Compound	Case	Method	Remark	Result
Ni_Ta in ε-TaN(10-11) (N termination, site depth 0.6 Å)	-	RPBE on rescaled rev-vdW-DF2 geometries	the same calculation in rev-vdW-DF2 missed its lab check on pure metals	substitution energy (Ni taken from ferromagnetic solid Ni, Ta returned to solid Ta) 1.06 eV; segregation energy (from the like site 3.7 Å deep, negative if this site is favored) -2.80 eV
reaction Ru(Me-amd)2(CO)2* → Ru(CH3NC(CH3)NCH2)(Me-amd)(CO)2* + H* on Ru(0001) precovered with 4.4 C2H5 per nm²	1.59 nm² cell, Me-amd: N,N'-dimethylacetamidinate	rev-vdW-DF2	the layer rearranges into a higher form than its reference, and a lower one may exist; the search may have missed a lower arrangement of the layer	C-H distance in the transition state (breaking bond) 1.49 Å; magnitude of the transition state's imaginary frequency (rigid slab) 974 cm-1; net Bader charge on the adsorbate in the transition state -1.26 e; zero-point correction to the forward barrier -0.17 eV
bare Co(0001)	C atom (bonded to H and 2 C, and to 3 Co of the surface) of intact adsorbed CoCp2, coverage 1.19 per nm²	RPBE ΔSCF on r2SCAN+rVV10 geometries	its lab check passed, but had no case like this; partly dissociated, with a bond stretched by over 18%; at best metastable, as a reacted form is lower	core-level C 1s binding energy (from the Fermi level, calibrated to one measured line) 284.57 eV
[Ge(C3H2O4)(H2O)] dissolved in water	trigonal pyramidal, singlet, ligand bound by 2 carboxyl O; ligand, in any protonation state: malonate	B3LYP-D4/C-PCM with no outer waters	-	O-H bond length of the most positive H 0.975 Å; zero-point energy 208.2 kJ/mol; coordination number of Ge 3
single F atom on free-standing monolayer 1H-WSe2 with two Se vacancies, one per face, as close together as possible	-	r2SCAN+rVV10	r2SCAN+rVV10 missed the one such barrier measured; bonds of the sheet break open; only between two bound sites, not for getting free; leaving the opening costs more	barrier to pass through the sheet from where it lands 2.14 eV
amorphous In-Ga-Zn oxide (In:Ga:Zn = 3:2:1)	In atom (with a share of the trapped electrons; neighbours O at 2.11, 2.12 and 2.17 Å; nearest metal In at 2.90 Å; 3.02 Å from the defect) at interstitial H (charge -1; as a hydroxyl; nearest metals Ga at 2.4 Å, In at 2.5 Å, In at 2.8 Å, In at 3.0 Å and In at 3.6 Å)	r2SCAN	not checked against measurements; a learned potential made the glass; it may ionize in a larger cell; metals trap two of the electrons, and in HSE06 such forms are almost never as stable as charge +1; without the cell's charged background, about 0.2 eV higher per unit of positive charge; with the core hole its sign may differ	initial-state In 1s binding-energy shift (relative to its element's mean in the defect-free film) 0.10 eV; initial-state In 1s binding-energy shift (relative to the same atom without the defect) -0.14 eV
S-for-Cu substitution at the coincidence-site-lattice interface of θ-CuAl2(001) (Al-terminated) and TaN(0001) (WC-type, N-terminated)	1 solute per 1.08 nm², 3:15 surface unit cell match, twist angle 15°, TaN strain 0.1% and -3.7%	PBEsol	the same calculation in r2SCAN missed its lab check; an idealized interface, with no sites tried inside the TaN; the conductor would break within itself first; the fracture surfaces are metastable	Rice-Wang change in the work of separation per solute atom (negative if embrittling) (solute on the CuAl2 fracture surface) -0.90 eV
Ni(cyclo[C(CHCH3)CHCHCHCH])(EtCp) adsorbed on Al-terminated NiAl(100)	-	optB88-vdW//rev-vdW-DF2	the same calculation in rev-vdW-DF2 missed its lab check; a bond is so stretched that an adsorbate may be little more than its pieces	formation energy (against Ni(s), CH4(g) and H2(g)) 10.02 eV
Ta-substituted 2H-MoTe2 (P63/mmc, 4.17% of Mo replaced, N_Ta = 5.4×10²⁰ cm⁻³)	layered bulk, neutral dopants in a periodic supercell, undoped r2SCAN+rVV10 lattice parameters, without SOC	r2SCAN on r2SCAN+rVV10 geometries	not checked against measurements	band velocity relative to the undoped band's (corrected for the array's band folding, at the Fermi surface) 0.91; spectral weight kept by the unfolded band (at the Fermi surface) 78 %; share of the band on Ta (at the Fermi surface) 4.8 %; share of the band on the replaced atom before doping (at the Fermi surface) 2.9 %
amorphous In-Zn-O with In:Zn = 1:2	Zn atom (bonded to 5 O; to 4 O without the defect; 2.23 Å from the defect) at interstitial H (charge -1; as a hydroxyl; nearest metals Zn at 2.2 Å, Zn at 2.4 Å, Zn at 2.5 Å, In at 2.7 Å and In at 2.7 Å)	r2SCAN	such values missed their lab check; a learned potential made the glass; metals trap two of the electrons, and in HSE06 such forms are almost never as stable as charge +1; includes a lasting rearrangement of the glass	quadrupole coupling C_Q of ⁶⁷Zn 20.5 MHz; field-gradient asymmetry η 0.78
reconstructed bare monoclinic HfO2(001) with 2.8 nm⁻² of O sites then each taken by 2 Cl	recoil ejection of HfCl from the surface, collective outward-normal kick to HfCl including bridging ligands, 4 Hf-O, 1 Hf-Cl and 1 Cl-Hf surface bonds, Hf 3.39 Å below the highest atom, 1.06 nm² cell, 0 K	r2SCAN	-	mean length of its Hf-O bonds to the surface (before the kick) 2.04 Å; length of its Hf-Cl bond to the surface (before the kick) 2.61 Å; length of its Cl-Hf bond to the surface (before the kick) 2.59 Å; Hf-Cl bond length within the group (before the kick) 2.57 Å; total Bader charge of the group (before the kick) 1.88 e; Bader charge of the kicked Hf (before the kick) 2.56 e
O-atom adlayer on TaSi2(10-12) (Si-terminated)	9.8 oxygen atoms per square nanometer	RPBE on rescaled rev-vdW-DF2 geometries	the same calculation in rev-vdW-DF2 missed its lab check on pure metals; metastable, as a structure with one of the layer's atoms under the surface lies lower	mean adsorption energy per O atom (O taken from gaseous H2O minus H2, negative if exothermic) -1.04 eV